DFT results

Task: estimate the RPA+ on r2SCAN's orbitals result for gallium hopping between interstitial positions in SiC (4H, +1 charge state) (remark: this method missed its lab check).
Answer: migration barrier (within the (0 0 1) plane) 1.76 eV

Q: What does HSE06 hybrid DFT give for vacancy-assisted diffusion of substitutional sulfur on nitrogen sites in cubic BN [F-43m] (zinc-blende, +2 charge state)?
A: The migration barrier (in all three dimensions) is 7.32 eV and the top of the highest hop in which the guest moves is 5.52 eV.

Q: What does r2SCAN meta-GGA give for carbon hopping between interstitial positions in monoclinic HfO2 [P2_1/c] (monoclinic, -2 charge state)?
A: The migration barrier (within the (1 0 0) plane) is 2.09 eV and the upper bound on the migration barrier (in all three dimensions) is 2.20 eV.